Calculated properties

Within DD-PBE0 on HSE06 geometries, substitutional Hg on the Al site in sapphire (Al₂O₃) (charge 0, spin 1/2, about C1 symmetry, nucleus: O with 3 Al at 1.82 to 1.94 Å and 1 Hg at 2.08 Å, 3.0 Å from the atom with the most spin) is found to have an isotropic ¹⁷O hyperfine coupling a of -14.4 MHz, an axial ¹⁷O hyperfine coupling b (A∥ = a + 2b) of -16.3 MHz and a net spin on the atom (in its Voronoi cell) of 0.086 electrons.
Within r2SCAN on HSE06 geometries, the complex formed by an interstitial Li atom and substitutional Sr on the Hf site in monoclinic HfO₂ (charge 0, spin 1/2, about C1 symmetry, nucleus: O with 3 Hf at 2.03 to 2.13 Å, 2.77 Å from the atom with the most spin) (remark: this charge is never the stable one; in a test radical the isotropic part was over 25% off the all-electron value) is found to have an isotropic ¹⁷O hyperfine coupling a of -4.72 MHz and an axial ¹⁷O hyperfine coupling b (A∥ = a + 2b) of -4.13 MHz.
Substitutional Ga on the Zr site in monoclinic ZrO₂ (charge +1, spin 1, about C1 symmetry, nucleus: O with 1 Ga at 2.13 Å and 2 Zr at 2.28 to 2.36 Å, with the most spin) was studied in PBEsol on HSE06 geometries (remark: a lower, rearranged state exists), where its isotropic ¹⁷O hyperfine coupling a equals -11.4 MHz, its axial ¹⁷O hyperfine coupling b (A∥ = a + 2b) equals -43.1 MHz, its quadrupole coupling eQVzz/h of ¹⁷O equals -8.35 MHz and its net spin on the atom (in its Voronoi cell) equals 0.636 electrons.